{"formula": "MgHgO2", "sg": "R-3m", "xc": "LDA", "lowest zone-centre optic mode frequency (negative when imaginary) [cm^-1]": 120.2}
{"formula": "Ba2RuInO6", "sg": "Fm-3m", "case": "+1.5% biaxial strain parallel to (111), zero out-of-plane strain", "xc": "r2SCAN", "remark": "not the ground state", "lowest zone-centre optic mode frequency (negative when imaginary) [cm^-1]": 59.75}